MgZnS2 [P-4m2, No. 115]
functional: Boltzmann equation in r2SCAN
proportion of κ_L due to wave-like phonon tunnelling at 300 K (Boltzmann equation, r2SCAN): 0.53 %
ratio of largest to smallest principal lattice thermal conductivity at 300 K from the phonon Boltzmann equation at the r²SCAN level: 1.26
lowest directional κ_L at 300 K (r2SCAN, phonon BTE): 15.00 W/m-K
average frequency-normalised phonon linewidth at 300 K (Boltzmann transport, r2SCAN): 0.96 %
isotropic average of the lattice thermal conductivity tensor at 300 K (Boltzmann transport, r2SCAN meta-GGA): 17.61 W/m-K
isotropically averaged lattice contribution to the thermal conductivity for a crystallite size of 20 nm at 300 K (DFT, r2SCAN): 4.56 W/m-K

Tl3GeTe3 [P-1, No. 2]
functional: r2SCAN
formation energy from the elements: -0.31 eV/atom